Simulation summary

Crystal & Symmetry & Functional & Result \\
\hline
Fr2NaScF6 & Fm-3m & r2SCAN & V/N 18 A^3/atom \\
Fe3GaGe2 & P6/mmm & r2SCAN & mean Bader charge on iron atoms 0.07 e; mean Bader charge on gallium atoms 0.14 e; mean Bader charge on germanium atoms -0.17 e \\
NbBi2 & I4/mcm & r2SCAN+rVV10 & V/N 24 A^3/atom \\
CrHfN2 & R-3m & r2SCAN & Fermi-level density of states 0.22 per eV per atom \\
Rb3Y(AsO4)2 & P-3m1 & r2SCAN & mean Bader atomic volume of rubidium 25.3 Å³; mean Bader atomic volume of yttrium 12.4 Å³; mean Bader atomic volume of arsenic 7.7 Å³; mean Bader atomic volume of oxygen 17.3 Å³ \\
SrIr2Ge2 & I4/mmm & r2SCAN & real permittivity ε′ at 633 nm 2.8; absorptive part ε_2 of the complex permittivity for 633 nm light 15 \\
V2O2F3 & P-1 & r2SCAN+U & C45 -0.3 GPa; C46 -5.5 GPa; C56 2.2 GPa \\
NaLiCr2N4 & I-4 & r2SCAN & N local moment -0.13 μ_B \\